When Tl2AgBiF6 (C2/m) is calculated with DFT-HSE06, the calculated energy band gap is 3.70 eV.